compound; space group; case; method; remark; result; expt.
HgGeSe(10-1) slab; No. 11; -; r2SCAN+rVV10; -; work function 4.38 eV; -
KAlSb4; Pnma; -; r2SCAN+rVV10; -; "density 4.66 g/cm³; energy above competing phases -20 meV/atom; cohesive energy 2.95 eV/atom"; -
YCu2Zn; No. 194; spin-orbit: if heavy; r2SCAN; -; resistivity at 300 K of a square wire 8 nm wide in r2SCAN, with any correction for spin-orbit coupling 27.7 μΩ cm; -
Ti4GeB4N; No. 187; -; phonons alone in r2SCAN, at 300 K; -; mean free path of electrons at 300 K in r2SCAN 4.3 nm; -
Ni3O4; Cmmm; -; Boltzmann equation in r2SCAN+U; without scattering by spins; "ratio of the best direction's lattice thermal conductivity to the worst's at 300 K by the Boltzmann equation in r2SCAN+U 2.04; lattice thermal conductivity in its worst direction at 300 K by the Boltzmann equation in r2SCAN+U 17.40 W/(m K); mean lattice thermal conductivity in r2SCAN+U at 300 K 23.74 W/(m K)"; -
NF3; No. 198; -; rev-vdW-DF2; -; magnetic moment 0.00 μB/atom; -
(SF3)(BF4); No. 198; -; HSE06; -; calculated band gap 7.71 eV; -
IrPTe; P213; -; HSE06; -; "calculated least direct gap 2.27 eV; density 10.64 g/cm³; energy above competing phases -22 meV/atom"; -
Ba2YGaO5; No. 14; -; r2SCAN; -; formation energy -3.03 eV/atom; -
Zr2V3Al(20-23) slab; No. 194; -; r2SCAN; -; surface energy 2.05 J/m2; -
Hf5Ta7C8; No. 160; -; r2SCAN; -; magnetic moment 0.00 μB/atom; -
Sc2InS4; No. 12; -; r2SCAN, Reuss's bound at 300 K; -; Reuss bulk modulus at 300 K by r2SCAN 30.1 GPa; -
Pb6ZrO8; P21/c; -; r2SCAN; -; volume 20.3 Å³/atom; -
TlGaTe2(100) slab; No. 140; -; r2SCAN; -; surface energy 0.19 J/m2; -
Nd2GeSe; No. 123; -; anisotropic Eliashberg theory in r2SCAN; -; superconducting temperature by anisotropic Eliashberg theory in r2SCAN 0.0 K; -
MnRhSn(11-20) slab; No. 194; -; r2SCAN; -; work function 4.57 eV; -
Si5Se6; No. 216; -; r2SCAN; -; volume 26.9 Å³/atom; -
Ba3Lu4O9; No. 146; temperature: 300, mass of: Lu, mass: 98.0; Boltzmann equation in PET-MAD, on a structure that the potential relaxed and DFT didn't, with Lu's mass set to 98; -; "share of the lattice thermal conductivity that is tunnelling between modes at 300 K by the Boltzmann equation in a learned potential, with one element's mass changed 32.80 %; share of the heat-carrying phonons' scattering that is by four-phonon collisions at 300 K by the Boltzmann equation in a learned potential, with one element's mass changed 6.6 %; free path beyond which half of the heat is carried at 300 K by the Boltzmann equation in a learned potential, with one element's mass changed 9.3 nm; lattice thermal conductivity along a at 300 K by the Boltzmann equation in a learned potential, with one element's mass changed 1.41 W/(m K); lattice thermal conductivity along b at 300 K by the Boltzmann equation in a learned potential, with one element's mass changed 1.41 W/(m K); lattice thermal conductivity along c at 300 K by the Boltzmann equation in a learned potential, with one element's mass changed 1.66 W/(m K)"; -
CrVO4; No. 12; -; r2SCAN+U; -; bulk modulus 160 GPa; CrVO4 (CrVO4-type, Cmcm): bulk modulus = 63 GPa
PaGe; No. 12; spin-paired calculation; r2SCAN; -; "density 11.03 g/cm³; cohesive energy 5.58 eV/atom; states at Fermi level 1.776 per eV per atom"; -
ZrCoAs; F-43m; temperature: 300; r2SCAN; -; "lattice thermal conductivity in its best direction at 300 K by the Boltzmann equation in r2SCAN 23.38 W/(m K); mean lattice thermal conductivity with one isotope of each element at 300 K by the Boltzmann equation in r2SCAN 24.34 W/(m K); share of the heat-carrying phonons' scattering that is by four-phonon collisions at 300 K by the Boltzmann equation in r2SCAN 8.0 %; free path beyond which half of the heat is carried at 300 K by the Boltzmann equation in r2SCAN 39.8 nm; lattice thermal conductivity along a at 300 K by the Boltzmann equation in r2SCAN 23.38 W/(m K); lattice thermal conductivity along b at 300 K by the Boltzmann equation in r2SCAN 23.38 W/(m K)"; -
Ga2Ge2Se(118) slab; No. 141; -; r2SCAN; -; surface energy 0.76 J/m2; -
MgHgSi; No. 216; -; r2SCAN; -; "density 6.66 g/cm³; energy above competing phases 214 meV/atom; cohesive energy 2.22 eV/atom; states at Fermi level 0.15 per eV per atom"; -
Ba3Bi4O12; No. 204; -; PBEsol; -; bulk modulus 116 GPa; -